First-principles data

r2SCAN+U run on MnInF6 (manganese indium fluoride) (space group P-1) finished: me* (2° from [001]) = 2.9 m_e, me* at 3° from b = 5.5 m_e, electron effective mass m* along a direction tilted 3° from the reciprocal axis a* = 21 m_e
DFT (r2SCAN) run on Rh2PtSb (rhodium platinum antimonide) (space group P4/mmm) finished: plasma frequency = 3.37 eV, rms electron group velocity at EF = 3.15 ×10⁵ m/s, ρ0 × λ = 14.5 ×10⁻¹⁶ Ω m², lowest plasma frequency ωp = 3.23 eV, largest principal value of ωp = 3.44 eV, resistivity scaling figure of merit ρλ for the best axis = 13.9 ×10⁻¹⁶ Ω m²
hybrid DFT (HSE06) run on C12H14O16Zn3 (space group P-1) finished: computed Eg (direct) = 6.55 eV, computed E_gap with SO coupling = 6.52 eV
DFT (r2SCAN) run on LaNiRhSb2 (lanthanum nickel rhodium antimonide) (space group P4/nmm) finished: d(log moment)/d(log volume) = 2.43, bulk modulus −V(∂P/∂V) = 110 GPa